r2SCAN with HSE06 band edges gives a film of ZrOs on 3C-SiC (100) (remark: this method failed its lab check) an n-SBH of 0.31 eV and a p-SBH of 1.91 eV. r2SCAN+rVV10 with HSE06 band edges predicts that Pm-3m Fe4N(111) on P63/mmc MoS2(0001) (remark: this method failed a lab check: a barrier's change between two metals on one substrate) has an n-SBH of 0.64 eV and a p-SBH of 0.81 eV. r2SCAN with HSE06 band edges predicts that NbCrN on GaAs(001) (remark: this method failed its lab check) has an n-SBH of 0.49 eV and a p-SBH of 0.74 eV. r2SCAN with HSE06 band edges predicts that ErAu2 on Si(110) (remark: this method failed its lab check; 4f levels left out) has an n-SBH of 0.51 eV and a p-SBH of 0.61 eV. r2SCAN with HSE06 band edges gives a film of HfNi$_{2}$Ga on 3C-SiC (110) (remark: this method failed its lab check) an n-SBH of 0.97 eV and a p-SBH of 1.25 eV. r2SCAN+rVV10 with HSE06 band edges predicts that P42/mnm IrO2(110) on P-3m1 ZrS2(0001) (remark: this method failed a lab check: a barrier's change between two metals on one substrate) has an n-SBH of 0.20 eV and a p-SBH of 1.47 eV. r2SCAN with HSE06 band edges predicts that YC2 on CdSe(10-10) (remark: this method failed its lab check) has an n-SBH of -0.42 eV and a p-SBH of 1.83 eV. r2SCAN with HSE06 band edges gives a film of VNi$_{2}$ on InGaAs$_{2}$ (001) (remark: this method failed its lab check) an n-SBH of -0.03 eV and a p-SBH of 0.55 eV. r2SCAN+rVV10 with HSE06 band edges predicts that the tungsten (100)/tin disulfide monolayer contact (remark: the sheet didn't stay whole; this method failed a lab check: a barrier's change between two contacts, against spectra) has an n-SBH of 0.849 eV and a p-SBH of 1.614 eV. r2SCAN+rVV10 with HSE06 band edges predicts that Ir(001) on La2O3(0001) (A-type sesquioxide structure) has an n-SBH of 2.72 eV. r2SCAN+rVV10 with HSE06 band edges gives aluminum phosphide (110) contacted by chromium (100) (remark: this method failed a lab check: a barrier's change between two metals on one substrate) an n-SBH of 0.78 eV and a p-SBH of 1.48 eV. r2SCAN+rVV10 with HSE06 band edges predicts that P63/mmc AuSn(0001) on F-43m AlP(110) (remark: this method failed a lab check: a barrier's change between two metals on one substrate) has an n-SBH of 0.94 eV and a p-SBH of 1.32 eV. r2SCAN with HSE06 band edges gives a film of TaV$_{2}$ on AlGaN$_{2}$ (000$\bar{1}$) (remark: this method failed its lab check) an n-SBH of 2.22 eV and a p-SBH of 1.96 eV. r2SCAN with HSE06 band edges gives a film of Ni$_{3}$Sn$_{4}$ on 3C-SiC (110) (remark: this method failed its lab check) an n-SBH of 0.75 eV and a p-SBH of 1.47 eV. r2SCAN with HSE06 band edges predicts that a film of Ca$_{5}$Si$_{3}$ on silicon (110), with interfacial Er (remark: this method failed its lab check; 4f levels left out) has an n-SBH of 0.36 eV and a p-SBH of 0.76 eV. r2SCAN with HSE06 band edges gives a film of BeCu on beryllium telluride (110) (remark: this method failed its lab check) an n-SBH of 1.46 eV and a p-SBH of 0.95 eV. r2SCAN with HSE06 band edges predicts that a film of Rh$_{2}$Ge on zinc selenide (001) (remark: this method failed a lab check: a barrier's change between two contacts on one III–V crystal; this method failed a lab check: a barrier's change between two nitrides or other such compounds on Si or Ge) has an n-SBH of 1.12 eV and a p-SBH of 1.17 eV. r2SCAN with HSE06 band edges predicts that a film of rhodium germanide on AlGaN$_{2}$ (0001) (remark: this method failed its lab check) has an n-SBH of 2.04 eV and a p-SBH of 2.15 eV. r2SCAN+rVV10 with HSE06 band edges gives rhenium (0001)/fluorite-type cadmium fluoride (110) an n-SBH of 1.03 eV. r2SCAN with HSE06 band edges predicts that a film of RhSb on AlGaAs$_{2}$ (110) (remark: this method failed its lab check) has an n-SBH of 1.19 eV and a p-SBH of 0.55 eV. r2SCAN with hybrid band edges predicts that the interface between amorphous calcium oxide and InAlAs$_{2}$ (remark: a learned potential made the glass; this method failed its lab check) has a CBO (CaO relative to InAlAs$_{2}$) of 1.301 eV and a VBO (barrier for holes) of 2.106 eV. r2SCAN gives Si→As substitution at the TiSi(001)/Si(111) junction interface (1.95 x 10^14 cm^-2) (remark: an idealized interface; this method failed its lab check) a Φ$_{Bn}$ of 0.14 eV and a hole Schottky barrier height of 0.63 eV. r2SCAN with hybrid band edges gives the interface between amorphous Ga$_{0.9}$B$_{0.1}$O$_{1.5}$ and gallium nitride (remark: a learned potential made the glass; this method failed a lab check: barrier for electrons) a CBO (Ga$_{0.9}$B$_{0.1}$O$_{1.5}$ relative to GaN) of 0.541 eV. r2SCAN with HSE06 band edges gives a film of nickel arsenide on gallium nitride (10$\bar{1}$0) (remark: this method failed its lab check) an n-SBH of 0.92 eV and a p-SBH of 2.23 eV. r2SCAN+rVV10 with HSE06 band edges predicts that SiGe (110) contacted by LiGa (111) (remark: this method failed a lab check: a barrier's change between two metals on one substrate) has an n-SBH of 0.76 eV and a p-SBH of 0.24 eV. r2SCAN+rVV10 with HSE06 band edges gives magnesium silicon nitride (010) contacted by Ti$_{3}$Ge (100) (remark: this method failed a lab check: a barrier's change between two metals on one substrate) an n-SBH of 2.37 eV and a p-SBH of 3.22 eV. r2SCAN with HSE06 band edges gives a film of titanium monoantimonide on 6H-SiC (0001) (remark: this method failed its lab check) an n-SBH of 0.62 eV and a p-SBH of 2.29 eV. r2SCAN+rVV10 with HSE06 band edges gives barium peroxide (001) contacted by tantalum nitride (10$\bar{1}$1) (P$\bar{6}$m2) (remark: this method failed a lab check: a barrier's change between two metals on one substrate) an n-SBH of 2.25 eV and a p-SBH of 1.61 eV. r2SCAN with HSE06 band edges predicts that a film of CrPt$_{3}$ on 6H-SiC (0001) (remark: this method failed its lab check) has an n-SBH of 1.72 eV and a p-SBH of 1.18 eV. r2SCAN+rVV10 with HSE06 band edges predicts that Fm-3m TiN(100) on F-43m AlSb(110) (remark: this method failed a lab check: a barrier's change between two metals on one substrate) has an n-SBH of 1.02 eV and a p-SBH of 0.54 eV. r2SCAN with HSE06 band edges predicts that a film of manganese monosilicide on silicon (100), with interfacial Al (remark: this method failed its lab check) has an n-SBH of 0.53 eV and a p-SBH of 0.59 eV. r2SCAN+rVV10 with HSE06 band edges predicts that Bi(0001) on CaF2(111) (fluorite structure) has an n-SBH of 3.90 eV.